Relaxed structures from a DFT study of Na on Al's site in Al2SbAs (P-4m2)

They can include metastable forms and reference structures, such as a clean host or a free molecule. Learned potentials proposed many of the starting structures, and made any amorphous part.

A periodic cell (Al47As24NaSb24, charge -1, atomic moments summing to 0.5 μB), relaxed in r2SCAN+rVV10:
96
Lattice="0 8.3578 11.8363 8.3578 -12.5367 0 8.3578 12.5367 0" pbc="T T T"
Sb 4.181 -4.164 0.013
Sb 8.365 -4.248 0.035
Sb 12.55 -4.169 0.006
Sb 4.188 0.019 -0.001
Sb 8.367 -0.003 0.033
Sb 8.37 8.447 0.019
Al 8.366 -6.404 1.596
Al 4.189 -2.064 1.602
Al 8.371 -2.116 1.613
Al 12.544 -2.068 1.596
Al 4.299 2.096 1.625
Al 8.37 2.11 1.604
Al 12.438 2.094 1.62
Al 4.183 6.259 1.587
Al 8.363 6.311 1.588
Al 12.542 6.26 1.586
Al 8.366 10.588 1.605
Na 8.403 -10.449 2.082
As 6.266 -6.299 2.96
As 10.462 -6.298 2.967
As 6.278 -2.087 2.973
As 10.46 -2.084 2.977
As 6.349 2.098 2.982
As 10.39 2.098 2.98
As 6.274 6.28 2.956
As 10.45 6.281 2.955
As 6.268 10.493 2.97
As 10.46 10.495 2.971
As 2.449 2.104 3.124
As 14.327 2.101 3.075
Al 6.273 -4.198 4.314
Al 10.453 -4.195 4.318
Al 6.278 0.007 4.345
Al 10.453 0.01 4.347
Al 14.554 0.052 4.349
Al 6.281 4.191 4.334
Al 10.446 4.191 4.332
Al 14.548 4.15 4.347
Al 6.281 8.382 4.309
Al 10.45 8.383 4.308
Al 2.183 0.044 4.365
Al 2.182 4.162 4.365
Sb 8.36 -8.364 5.869
Sb 8.361 -4.183 5.913
Sb 8.365 -0.006 5.94
Sb 8.366 4.195 5.933
Sb 4.194 8.354 5.911
Sb 8.367 8.373 5.915
Sb 12.537 8.354 5.912
Sb 8.365 12.567 5.872
Sb 4.225 -0.015 5.993
Sb 12.516 -0.016 5.981
Sb 4.232 4.224 5.982
Sb 12.502 4.219 5.97
Al 8.364 -6.287 7.492
Al 8.363 -2.102 7.523
Al 4.195 2.111 7.534
Al 8.368 2.097 7.525
Al 12.538 2.108 7.525
Al 8.363 6.287 7.522
Al 12.508 6.29 7.546
Al 4.178 10.428 7.532
Al 12.552 10.425 7.537
Al 8.363 10.483 7.487
Al 8.363 14.642 7.493
Al 4.227 6.295 7.555
As 6.27 -2.111 8.876
As 10.458 -2.106 8.873
As 6.28 2.099 8.893
As 10.457 2.102 8.89
As 2.104 6.27 8.862
As 6.303 6.292 8.921
As 10.428 6.287 8.91
As 14.625 6.267 8.861
As 6.285 10.456 8.875
As 10.441 10.455 8.874
As 6.282 14.645 8.876
As 10.443 14.646 8.873
Al 6.262 -0.013 10.229
Al 10.46 -0.009 10.226
Al 2.096 4.197 10.242
Al 14.639 4.196 10.243
Al 14.63 8.347 10.235
Al 2.092 8.352 10.234
Al 6.277 12.555 10.233
Al 10.447 12.556 10.23
Al 6.28 4.181 10.264
Al 10.448 4.182 10.261
Al 6.289 8.381 10.266
Al 10.436 8.374 10.257
Sb 8.362 -4.055 11.769
Sb 8.361 -0.127 11.758
Sb 12.533 8.374 11.831
Sb 4.196 12.524 11.828
Sb 12.527 12.525 11.828
Sb 8.365 12.564 11.833

A periodic cell (Al47As24NaSb24, atomic moments summing to 1 μB), relaxed in r2SCAN+rVV10:
96
Lattice="0 8.3578 11.8363 8.3578 -12.5367 0 8.3578 12.5367 0" pbc="T T T"
Sb 4.172 -4.176 0.01
Sb 8.36 -4.239 0.036
Sb 12.535 -4.168 0.011
Sb 4.177 0.004 0.005
Sb 8.359 -0.005 0.021
Sb 12.524 0.014 0.002
Sb 4.179 4.179 0
Sb 12.52 4.169 -0.001
Sb 8.353 8.429 0.018
Al 8.346 -6.393 1.592
Al 4.194 -2.083 1.597
Al 8.365 -2.115 1.613
Al 12.542 -2.072 1.596
Al 4.368 2.094 1.587
Al 8.409 2.101 1.6
Al 12.459 2.091 1.621
Al 4.19 6.267 1.591
Al 8.364 6.3 1.594
Al 12.537 6.257 1.589
Al 8.35 10.566 1.599
Na 8.569 -10.436 2.192
As 6.259 -6.302 2.965
As 10.454 -6.274 2.953
As 6.27 -2.1 2.975
As 10.454 -2.091 2.97
As 6.388 2.096 2.985
As 10.416 2.092 2.989
As 14.404 2.096 3.011
As 6.275 6.28 2.96
As 10.446 6.265 2.96
As 6.265 10.485 2.971
As 10.454 10.453 2.959
As 2.649 2.097 3.296
Al 6.267 -4.206 4.321
Al 10.448 -4.183 4.327
Al 6.298 -0.005 4.328
Al 10.452 -0.001 4.338
Al 14.542 0.055 4.324
Al 14.535 4.136 4.326
Al 6.293 4.192 4.326
Al 10.443 4.182 4.339
Al 6.274 8.379 4.313
Al 10.439 8.351 4.323
Al 2.138 -0.053 4.39
Al 2.141 4.244 4.397
Sb 8.355 -4.185 5.918
Sb 8.368 -0.006 5.942
Sb 8.358 4.186 5.947
Sb 16.686 4.169 5.885
Sb 4.189 8.355 5.913
Sb 8.351 8.365 5.923
Sb 12.527 8.352 5.914
Sb 8.331 12.565 5.889
Sb 4.237 -0.017 5.975
Sb 12.514 -0.022 5.971
Sb 4.242 4.204 5.983
Sb 12.503 4.208 5.976
Al 8.354 -6.281 7.502
Al 8.367 -2.103 7.525
Al 4.189 2.091 7.544
Al 8.361 2.086 7.534
Al 12.533 2.092 7.524
Al 8.363 6.279 7.53
Al 4.176 10.427 7.53
Al 12.541 10.409 7.539
Al 8.353 10.47 7.496
Al 8.365 14.639 7.506
Al 4.209 6.307 7.556
Al 12.516 6.287 7.551
As 6.271 -2.102 8.878
As 10.457 -2.109 8.882
As 6.275 2.084 8.909
As 10.453 2.09 8.892
As 2.092 6.267 8.87
As 6.291 6.275 8.915
As 10.431 6.275 8.913
As 14.626 6.272 8.883
As 6.274 10.451 8.882
As 10.433 10.453 8.876
As 6.276 14.639 8.877
As 10.443 14.642 8.882
Al 10.437 -0.016 10.236
Al 2.086 4.194 10.249
Al 14.626 4.189 10.248
Al 2.072 8.355 10.246
Al 6.269 12.549 10.236
Al 10.447 12.549 10.233
Al 6.267 -0.026 10.257
Al 6.275 4.172 10.268
Al 10.44 4.169 10.259
Al 6.28 8.37 10.259
Al 10.437 8.364 10.251
Al 14.628 8.361 10.256
Sb 8.359 -4.033 11.826
Sb 8.365 -0.148 11.814
Sb 8.356 12.557 11.832

A periodic cell (Al47As24NaSb24, charge -1, atomic moments summing to 0.5 μB), relaxed in r2SCAN+rVV10:
96
Lattice="0 8.3578 11.8363 8.3578 -12.5367 0 8.3578 12.5367 0" pbc="T T T"
Sb 4.184 -4.162 0.005
Sb 8.371 -4.245 0.04
Sb 12.541 -4.165 0.01
Sb 8.36 0.002 0.019
Sb 8.361 8.44 0.007
Al 8.364 -6.421 1.576
Al 4.191 -2.062 1.59
Al 8.37 -2.113 1.607
Al 12.552 -2.066 1.589
Al 4.289 2.104 1.618
Al 8.37 2.108 1.602
Al 12.442 2.103 1.608
Al 4.182 6.263 1.586
Al 8.362 6.306 1.583
Al 12.543 6.263 1.578
Al 8.373 10.572 1.603
Na 8.394 -10.586 2.077
As 10.448 6.282 2.949
As 6.268 -6.296 2.952
As 10.454 -6.292 2.957
As 6.274 -2.083 2.969
As 10.462 -2.088 2.965
As 6.341 2.101 2.97
As 10.395 2.099 2.972
As 6.276 6.283 2.952
As 6.275 10.5 2.967
As 10.465 10.504 2.972
As 2.433 2.118 3.111
As 14.327 2.108 3.066
Al 6.274 -4.197 4.307
Al 10.456 -4.196 4.312
Al 6.284 0.014 4.335
Al 10.454 0.007 4.33
Al 14.544 0.061 4.345
Al 6.276 4.19 4.324
Al 10.439 4.19 4.322
Al 14.546 4.155 4.337
Al 6.277 8.386 4.302
Al 10.448 8.384 4.304
Al 2.191 0.06 4.364
Al 2.176 4.171 4.357
Sb 8.357 -8.361 5.862
Sb 8.363 -4.179 5.908
Sb 8.37 0.006 5.933
Sb 8.355 4.193 5.929
Sb 4.194 8.364 5.909
Sb 8.36 8.374 5.909
Sb 12.532 8.362 5.904
Sb 8.361 12.579 5.866
Sb 4.23 -0.019 5.988
Sb 12.509 -0.012 5.978
Sb 4.23 4.225 5.978
Sb 12.494 4.215 5.962
Al 8.363 -6.285 7.483
Al 8.366 -2.095 7.515
Al 4.201 2.106 7.526
Al 8.366 2.1 7.528
Al 12.536 2.109 7.524
Al 4.234 6.3 7.543
Al 8.366 6.286 7.516
Al 12.503 6.289 7.528
Al 4.175 10.434 7.527
Al 12.558 10.427 7.531
Al 8.361 10.489 7.474
Al 8.367 14.65 7.487
As 2.108 6.267 8.848
As 14.617 6.261 8.845
As 6.273 -2.102 8.874
As 10.457 -2.1 8.873
As 6.277 2.102 8.897
As 10.456 2.102 8.89
As 6.305 6.289 8.914
As 10.428 6.286 8.905
As 6.285 10.463 8.869
As 10.438 10.46 8.864
As 6.285 14.65 8.87
As 10.447 14.653 8.871
Al 6.29 -0.009 10.242
Al 10.433 -0.006 10.239
Al 2.098 4.203 10.24
Al 14.627 4.198 10.24
Al 14.615 8.344 10.212
Al 2.103 8.351 10.216
Al 10.436 8.376 10.244
Al 6.262 12.561 10.226
Al 10.452 12.56 10.221
Al 6.292 4.183 10.265
Al 10.445 4.181 10.257
Al 6.283 8.381 10.252
Sb 8.354 -4.111 11.732
Sb 8.363 -0.185 11.807
Sb 4.185 8.384 11.832
Sb 12.53 8.377 11.826
Sb 4.183 12.533 11.829
Sb 12.53 12.535 11.819
Sb 8.357 12.561 11.82

A periodic cell (Al47As24NaSb24, charge +1, atomic moments summing to 0.5 μB), relaxed in r2SCAN+rVV10:
96
Lattice="0 8.3578 11.8363 8.3578 -12.5367 0 8.3578 12.5367 0" pbc="T T T"
Sb 4.17 -4.17 0.023
Sb 12.537 -4.17 0.018
Sb 8.358 -0.023 0.043
Sb 8.354 4.233 0.003
Sb 8.355 8.546 0.038
Sb 8.355 -12.1 0.05
Sb 8.357 -4.334 0.052
Al 8.345 -6.495 1.649
Al 8.367 -2.16 1.618
Al 4.196 -2.076 1.6
Al 12.532 -2.068 1.592
Al 4.397 2.092 1.573
Al 8.395 2.115 1.602
Al 12.4 2.091 1.61
Al 4.196 6.263 1.591
Al 12.528 6.255 1.586
Al 8.362 6.356 1.594
Al 8.342 10.694 1.658
Na 8.53 -10.155 2.595
As 6.241 -6.334 2.976
As 10.465 -6.305 2.967
As 6.273 -2.108 2.971
As 10.452 -2.095 2.973
As 6.39 2.102 3.002
As 10.388 2.1 3.006
As 14.327 2.082 3.013
As 6.278 6.288 2.96
As 10.439 6.273 2.958
As 6.248 10.508 2.981
As 10.457 10.473 2.964
As 2.71 2.087 3.314
Al 6.261 -4.215 4.315
Al 10.447 -4.188 4.323
Al 6.289 -0.012 4.326
Al 10.441 -0.002 4.341
Al 14.515 0.063 4.345
Al 6.297 4.203 4.339
Al 6.28 8.382 4.311
Al 10.431 8.353 4.317
Al 2.136 -0.052 4.402
Al 14.486 4.115 4.353
Al 2.192 4.24 4.447
Al 10.438 4.194 4.352
Sb 8.35 -4.193 5.901
Sb 8.356 -0.007 5.937
Sb 16.68 4.172 5.875
Sb 4.192 8.346 5.909
Sb 12.52 8.336 5.91
Sb 8.354 8.369 5.922
Sb 8.32 12.566 5.888
Sb 4.236 -0.001 5.984
Sb 12.492 -0.003 5.986
Sb 4.273 4.224 6.034
Sb 8.36 4.194 5.96
Sb 12.477 4.208 6.017
Al 8.352 -6.27 7.503
Al 8.36 -2.109 7.501
Al 8.36 2.08 7.533
Al 8.355 6.287 7.538
Al 4.198 10.426 7.513
Al 12.507 10.407 7.519
Al 8.35 10.47 7.496
Al 8.361 14.645 7.507
Al 4.191 2.092 7.577
Al 12.526 2.091 7.561
Al 4.203 6.327 7.597
Al 12.517 6.3 7.585
As 6.248 -2.099 8.834
As 10.467 -2.112 8.833
As 6.291 2.068 8.926
As 10.431 2.076 8.916
As 2.066 6.301 8.903
As 6.296 6.273 8.938
As 10.416 6.269 8.924
As 14.644 6.311 8.91
As 6.28 10.453 8.884
As 10.42 10.456 8.879
As 6.283 14.657 8.893
As 10.428 14.66 8.893
Al 6.233 -0.061 10.241
Al 10.465 -0.059 10.216
Al 6.276 12.557 10.231
Al 10.432 12.557 10.228
Al 2.083 4.216 10.261
Al 6.271 4.159 10.282
Al 10.438 4.16 10.274
Al 14.628 4.216 10.259
Al 2.06 8.412 10.261
Al 6.29 8.374 10.266
Al 10.418 8.362 10.252
Al 14.625 8.418 10.274
Sb 8.364 -0.358 11.786
Sb 4.181 8.361 11.835
Sb 12.506 8.376 11.834
Sb 4.189 12.538 11.832
Sb 12.502 12.524 11.834

A periodic cell (Al23As12NaSb12, charge +2), relaxed in HSE06:
48
Lattice="-4.1789 -8.3578 -5.9181 4.1789 -8.3578 5.9181 -8.3578 4.1789 5.9181" pbc="T T T"
Na -4.153 -6.265 -3.168
As -6.856 -6.274 -2.739
Al -2.084 -12.617 -1.634
Al -6.353 -8.434 -1.617
Al -1.988 -8.422 -1.55
Al -6.387 -4.12 -1.601
Al -2.018 -4.085 -1.53
Sb -4.19 -8.332 -0.109
Sb -4.215 -4.212 -0.083
Sb -8.44 -4.169 0.026
Al -4.187 -10.452 1.457
Al -4.199 -6.286 1.535
Al -0.006 -6.272 1.549
Al -8.141 -2.054 1.535
Al -4.131 -2.095 1.493
Al -8.328 -6.269 1.585
Al -0.009 -10.671 1.651
Al 0.07 -1.862 1.653
As -6.245 -10.446 2.832
As -2.145 -10.471 2.881
As -6.26 -6.309 2.94
As -2.099 -6.279 2.868
As -2.07 -2.084 2.876
As 2.079 -10.431 2.967
As -10.38 -6.275 2.981
As -6.131 -2.096 2.95
As -9.825 -2.069 3.296
Al -2.097 -8.36 4.23
Al -2.076 -4.192 4.222
Al -6.293 -12.456 4.258
Al -6.238 -8.438 4.26
Al 2.052 -8.279 4.291
Al -6.227 -4.209 4.266
Al -6.267 0.019 4.264
Sb -4.144 -4.188 5.849
Sb -0.011 -4.199 5.837
Sb -8.37 -12.074 5.894
Sb -8.329 -8.799 5.882
Sb -0.041 -8.353 5.86
Sb -4.162 -8.346 5.861
Sb -8.266 -4.323 5.947
Sb -4.23 0.011 5.921
Sb -8.284 0.141 5.96
Al -4.261 -6.258 7.445
Al -0.283 -6.26 7.421
Al -4.183 -2.118 7.447
As -6.282 -2.093 8.781
As -2.262 -6.232 8.884

A periodic cell (Al23As12NaSb12, charge +1, net moment 1 μB), relaxed in HSE06:
48
Lattice="-4.1789 -8.3578 -5.9181 4.1789 -8.3578 5.9181 -8.3578 4.1789 5.9181" pbc="T T T"
Na -3.997 -6.274 -3.331
As -6.613 -6.23 -2.916
Al -2.124 -12.599 -1.635
Al -6.411 -8.281 -1.622
Al -6.424 -4.195 -1.606
Al -2.014 -8.404 -1.495
Al -2.043 -4.08 -1.486
Sb -4.238 -8.309 -0.091
Sb -4.252 -4.179 -0.059
Sb -8.403 -8.352 0.063
Sb -8.43 -4.132 0.074
Al -4.179 -10.431 1.471
Al -4.204 -6.26 1.547
Al -4.125 -2.071 1.523
Al -0.029 -6.255 1.569
Al -8.344 -6.248 1.608
Al -8.156 -2.038 1.596
Al -0.028 -10.692 1.67
Al 0.04 -1.823 1.677
As -2.153 -10.483 2.923
As -6.237 -10.442 2.853
As -2.118 -6.255 2.901
As -2.085 -2.009 2.93
As 2.078 -10.446 2.976
As -6.264 -6.283 2.961
As -10.4 -6.241 3.001
As -6.124 -2.075 2.987
As -9.776 -2.055 3.405
Al -2.107 -8.358 4.25
Al -2.089 -4.144 4.24
Al -6.26 -12.462 4.275
Al -6.239 -8.419 4.267
Al 2.019 -8.297 4.3
Al -6.241 -4.192 4.304
Al -6.249 0.045 4.306
Sb -8.373 -12.094 5.841
Sb -8.351 -8.775 5.845
Sb -4.172 -8.342 5.893
Sb -0.058 -8.328 5.887
Sb -4.153 -4.173 5.882
Sb -0.032 -4.186 5.856
Sb -8.281 -4.325 5.991
Sb -8.286 0.168 5.989
Al -4.237 -6.251 7.477
Al -0.178 -6.24 7.483
Al -4.199 -2.108 7.491
As -6.308 -2.101 8.805
As -2.215 -6.226 8.886

A periodic cell (Al23As12NaSb12), relaxed in HSE06:
48
Lattice="-4.1789 -8.3578 -5.9181 4.1789 -8.3578 5.9181 -8.3578 4.1789 5.9181" pbc="T T T"
Na -3.999 -6.285 -3.661
As -6.563 -6.239 -2.912
Al -2.094 -12.546 -1.603
Al -6.392 -8.29 -1.624
Al -6.409 -4.193 -1.619
Al -2.044 -8.409 -1.524
Al -2.057 -4.08 -1.52
Sb -4.236 -8.32 -0.07
Sb -4.243 -4.172 -0.069
Sb -8.391 -8.36 0.061
Sb -8.42 -4.132 0.054
Al -4.211 -10.432 1.514
Al -4.187 -6.247 1.539
Al -4.12 -2.073 1.526
Al -0.044 -10.585 1.599
Al -0.009 -6.255 1.595
Al -8.349 -6.243 1.601
Al -8.177 -2.043 1.589
Al 0.026 -1.928 1.61
As -2.15 -10.462 2.923
As -6.267 -10.438 2.913
As 2.05 -10.442 2.944
As -6.249 -6.258 2.937
As -2.114 -6.249 2.919
As -2.08 -2.033 2.933
As 2.06 -6.272 2.952
As -10.426 -6.246 2.97
As -6.133 -2.073 2.972
As -9.853 -2.06 3.353
Al -6.284 -12.514 4.289
Al -6.281 -8.362 4.287
Al -2.111 -8.357 4.264
Al 2.058 -8.344 4.316
Al -6.243 -4.179 4.299
Al -2.098 -4.143 4.266
Al -6.247 0.035 4.306
Sb -8.366 -12.383 5.856
Sb -8.352 -8.504 5.87
Sb -4.186 -8.34 5.889
Sb -0.043 -8.332 5.882
Sb -4.167 -4.166 5.904
Sb -0.029 -4.179 5.874
Sb -8.298 -4.232 5.966
Sb -8.301 0.08 5.967
Al -4.24 -6.259 7.487
Al -0.133 -6.251 7.489
Al -4.212 -2.1 7.524
As -2.187 -6.251 8.858

A periodic cell (Al23As12NaSb12, charge -1, net moment 1 μB), relaxed in HSE06:
48
Lattice="-4.1789 -8.3578 -5.9181 4.1789 -8.3578 5.9181 -8.3578 4.1789 5.9181" pbc="T T T"
Na -4.117 -6.251 -3.843
As -6.585 -6.254 -2.889
Al -2.108 -12.519 -1.631
Al -6.364 -8.295 -1.595
Al -6.388 -4.207 -1.599
Al -1.984 -8.306 -1.532
Al -2.001 -4.181 -1.523
Sb -4.189 -8.313 -0.068
Sb -4.204 -4.171 -0.067
Sb -8.383 -8.351 0.065
Sb -8.399 -4.118 0.058
Sb 0.049 -4.075 0.089
Al -4.195 -10.421 1.512
Al -4.185 -6.241 1.544
Al -4.121 -2.085 1.547
Al -0.012 -10.585 1.616
Al 0.001 -6.255 1.588
Al -8.355 -6.23 1.608
Al 0.054 -1.921 1.624
Al -8.232 -2.049 1.65
As -2.137 -10.471 2.929
As -6.256 -10.441 2.912
As -2.103 -6.251 2.927
As -6.246 -6.243 2.946
As -2.066 -2.034 2.943
As 2.062 -10.492 2.978
As 2.064 -6.272 2.955
As -10.417 -6.198 2.999
As -6.146 -2.07 2.971
As -10.076 -2.059 3.166
Al -6.266 -12.519 4.295
Al -6.255 -8.355 4.28
Al -2.11 -8.362 4.274
Al 2.052 -8.369 4.294
Al -6.253 -4.164 4.325
Al -2.09 -4.144 4.279
Al -6.262 0.023 4.338
Sb -8.376 -12.42 5.82
Sb -8.361 -8.443 5.811
Sb -4.176 -8.363 5.903
Sb -0.037 -8.345 5.888
Sb -4.164 -4.17 5.912
Sb -0.02 -4.183 5.885
Sb -8.299 -4.254 5.999
Al -4.247 -6.272 7.495
Al -0.142 -6.264 7.503
Al -4.206 -2.095 7.524
As -2.191 -6.264 8.869

A periodic cell (Al23As12NaSb12, charge -2), relaxed in HSE06:
48
Lattice="-4.1789 -8.3578 -5.9181 4.1789 -8.3578 5.9181 -8.3578 4.1789 5.9181" pbc="T T T"
Na -4.174 -6.252 -3.969
As -6.589 -6.271 -2.856
Al -2.048 -12.494 -1.626
Al -6.349 -8.33 -1.602
Al -1.986 -8.321 -1.57
Al -6.379 -4.204 -1.605
Al -2 -4.198 -1.568
Sb -4.178 -8.344 -0.067
Sb -4.189 -4.181 -0.082
Sb -8.407 -4.134 0.04
Sb -8.374 -8.381 0.063
Sb 0.044 -4.148 0.069
Al -0.013 -10.548 1.52
Al -4.207 -10.444 1.538
Al -4.168 -6.252 1.531
Al -4.116 -2.098 1.543
Al 0.045 -1.984 1.527
Al 0.024 -6.267 1.595
Al -8.356 -6.243 1.601
Al -8.258 -2.067 1.642
As -6.266 -10.455 2.946
As -2.115 -10.474 2.909
As 2.035 -10.503 2.939
As -6.229 -6.252 2.923
As -2.091 -6.268 2.93
As -2.05 -2.067 2.928
As 2.073 -6.287 2.992
As -10.448 -6.211 2.954
As -6.152 -2.087 2.953
As -10.142 -2.077 3.108
Al -6.32 -12.567 4.316
Al -2.105 -8.383 4.278
Al 2.121 -8.421 4.304
Al -6.308 -8.339 4.301
Al -6.256 -4.178 4.314
Al -2.08 -4.162 4.287
Al -6.259 0.002 4.329
Sb -8.364 -8.414 5.848
Sb -8.374 -12.469 5.865
Sb -4.187 -8.376 5.89
Sb -0.006 -8.363 5.869
Sb -4.165 -4.18 5.913
Sb 0.01 -4.194 5.881
Sb -8.303 -4.206 5.983
Al -4.25 -6.291 7.495
Al -0.116 -6.286 7.495
Al -4.209 -2.112 7.55
As -2.176 -6.292 8.846

A periodic cell (Al23As12NaSb12, charge -1, net moment 1 μB), relaxed in HSE06:
48
Lattice="-4.1789 -8.3578 -5.9181 4.1789 -8.3578 5.9181 -8.3578 4.1789 5.9181" pbc="T T T"
Na -4.179 -6.252 -3.94
As -6.593 -6.275 -2.858
Al -2.121 -12.529 -1.651
Al -6.359 -8.322 -1.585
Al -2.007 -8.317 -1.562
Al -6.378 -4.219 -1.592
Al -2.016 -4.203 -1.549
Sb -4.187 -8.331 -0.063
Sb -4.199 -4.187 -0.065
Sb -8.396 -4.125 0.055
Sb 0.043 -4.102 0.066
Al -4.186 -10.439 1.514
Al -4.178 -6.255 1.541
Al -4.129 -2.104 1.55
Al -0.018 -10.58 1.598
Al -0.006 -6.274 1.575
Al -8.353 -6.245 1.592
Al 0.04 -1.95 1.608
Al -8.257 -2.059 1.65
As -6.251 -10.462 2.903
As -2.13 -10.488 2.931
As -6.243 -6.256 2.933
As -2.1 -6.268 2.928
As 2.061 -6.287 2.94
As -2.07 -2.051 2.942
As 2.057 -10.51 2.957
As -10.425 -6.215 2.974
As -6.161 -2.084 2.963
As -10.144 -2.074 3.114
Al -6.254 -12.54 4.284
Al -6.237 -8.368 4.26
Al -2.095 -8.378 4.274
Al 2.042 -8.389 4.272
Al -6.245 -4.179 4.313
Al -2.083 -4.162 4.278
Al -6.261 0.01 4.325
Sb -8.357 -8.412 5.769
Sb -4.168 -8.379 5.893
Sb -0.026 -8.363 5.894
Sb -4.157 -4.19 5.907
Sb -0.018 -4.202 5.89
Sb -8.309 -4.259 5.963
Sb -4.212 -0.015 5.98
Al -4.245 -6.29 7.484
Al -0.125 -6.283 7.506
Al -4.204 -2.116 7.521
As -2.187 -6.279 8.854
Sb -4.201 -4.113 11.704

A periodic cell (Al23As12NaSb12, charge +2), relaxed in HSE06:
48
Lattice="-4.1789 -8.3578 -5.9181 4.1789 -8.3578 5.9181 -8.3578 4.1789 5.9181" pbc="T T T"
Na -4.093 -6.184 -3.242
As -6.783 -6.221 -2.752
Al -2.108 -12.609 -1.651
Al -6.402 -8.347 -1.613
Al -6.378 -4.107 -1.597
Al -2.03 -8.398 -1.528
Al -2.019 -4.096 -1.544
Sb -4.234 -8.316 -0.077
Sb -4.208 -4.176 -0.058
Sb -8.431 -4.153 0.055
Al -4.187 -10.443 1.473
Al -4.214 -6.26 1.55
Al -4.128 -2.062 1.513
Al -8.343 -6.25 1.618
Al -0.022 -6.266 1.552
Al -8.163 -2.039 1.588
Al -0.006 -10.693 1.655
Al 0.049 -1.811 1.665
As -6.242 -10.446 2.849
As -2.137 -10.455 2.895
As -2.113 -6.25 2.879
As -2.085 -2.026 2.907
As -6.268 -6.298 2.961
As -10.398 -6.246 2.993
As -6.121 -2.101 2.974
As -9.801 -2.073 3.369
Al -2.102 -8.339 4.237
Al -2.095 -4.153 4.226
Al -6.264 0.027 4.246
Al -6.271 -12.461 4.266
Al -6.239 -8.431 4.271
Al 2.049 -8.289 4.29
Al -6.256 -4.208 4.295
Sb -8.354 -8.801 5.85
Sb -0.025 -4.171 5.828
Sb -8.372 -12.048 5.868
Sb -4.162 -8.355 5.877
Sb -0.043 -8.337 5.86
Sb -4.157 -4.179 5.866
Sb -8.293 -4.33 5.979
Sb -4.271 0.011 5.978
Sb -8.257 0.165 5.987
Al -4.225 -6.261 7.448
Al -0.192 -6.234 7.416
Al -4.196 -2.123 7.48
As -6.303 -2.105 8.787
As -6.249 -6.256 8.881
As -2.198 -6.224 8.879

A periodic cell (Al23As12NaSb12, charge +2), relaxed in HSE06:
48
Lattice="-4.1789 -8.3578 -5.9181 4.1789 -8.3578 5.9181 -8.3578 4.1789 5.9181" pbc="T T T"
Na -4.135 -6.205 -3.19
As -6.852 -6.243 -2.72
Al -2.097 -12.611 -1.641
Al -6.361 -8.402 -1.591
Al -6.38 -4.088 -1.58
Al -2.004 -8.418 -1.532
Al -2.019 -4.069 -1.515
Sb -4.198 -8.314 -0.09
Sb -4.215 -4.185 -0.062
Sb -8.439 -4.153 0.039
Al -4.18 -10.439 1.466
Al -0.023 -6.259 1.548
Al -4.128 -2.067 1.511
Al -8.335 -6.256 1.596
Al -4.207 -6.266 1.553
Al -8.136 -2.042 1.555
Al -0.004 -10.664 1.652
Al 0.057 -1.838 1.657
As -6.238 -10.437 2.839
As -2.136 -10.451 2.891
As -2.108 -6.258 2.885
As -2.071 -2.052 2.896
As 2.086 -10.427 2.968
As -10.392 -6.26 2.984
As -6.268 -6.297 2.959
As -6.126 -2.085 2.968
As -9.813 -2.061 3.331
Al -2.095 -8.341 4.247
Al -2.08 -4.168 4.238
Al -6.288 -12.445 4.267
Al -6.239 -8.431 4.271
Al 2.05 -8.272 4.289
Al -6.234 -4.199 4.29
Al -6.266 0.034 4.28
Sb -0.01 -4.178 5.84
Sb -8.373 -12.048 5.888
Sb -8.342 -8.801 5.874
Sb -4.165 -8.343 5.872
Sb -0.035 -8.336 5.866
Sb -4.147 -4.181 5.862
Sb -4.238 0.019 5.942
Sb -8.278 -4.317 5.959
Sb -8.283 0.161 5.972
Al -0.266 -6.24 7.421
Al -4.246 -6.255 7.451
Al -4.184 -2.111 7.456
As -6.294 -2.089 8.775
As -2.247 -6.22 8.891

A periodic cell (Al23As12NaSb12, charge +1, net moment 1 μB), relaxed in HSE06:
48
Lattice="-4.1789 -8.3578 -5.9181 4.1789 -8.3578 5.9181 -8.3578 4.1789 5.9181" pbc="T T T"
Na -4.132 -6.248 -3.484
As -6.803 -6.256 -2.744
Al -2.069 -12.55 -1.586
Al -6.34 -8.414 -1.611
Al -6.36 -4.097 -1.611
Al -2.014 -8.409 -1.546
Al -2.025 -4.086 -1.541
Sb -4.196 -8.321 -0.078
Sb -4.206 -4.193 -0.076
Sb -0.009 -16.533 0.019
Sb -8.419 -4.162 0.014
Al -4.222 -10.429 1.512
Al -4.193 -6.26 1.548
Al -8.156 -2.055 1.549
Al -4.123 -2.08 1.506
Al -0.015 -10.544 1.611
Al -8.334 -6.251 1.593
Al 0.013 -6.253 1.598
Al 0.061 -1.957 1.615
As -6.275 -10.426 2.908
As -2.145 -10.425 2.893
As -6.255 -6.271 2.944
As -2.102 -6.255 2.9
As -6.13 -2.083 2.95
As -2.069 -2.086 2.896
As 2.072 -10.423 2.961
As -10.398 -6.261 2.978
As -9.87 -2.068 3.284
Al -6.314 -12.487 4.295
Al -6.28 -8.372 4.307
Al -2.11 -8.339 4.261
Al 2.093 -8.318 4.324
Al -6.233 -4.179 4.285
Al -2.095 -4.17 4.261
Al -6.261 0.02 4.279
Sb -8.344 -8.499 5.931
Sb -4.178 -8.338 5.884
Sb -0.031 -8.343 5.864
Sb -4.163 -4.164 5.885
Sb -0.023 -4.165 5.865
Sb -4.218 0.018 5.933
Sb -8.279 -4.217 5.95
Sb -8.29 0.073 5.957
Al -0.243 -6.25 7.427
Al -4.252 -6.25 7.467
Al -4.193 -2.095 7.491
As -2.228 -6.24 8.883
As -6.267 -2.073 8.861
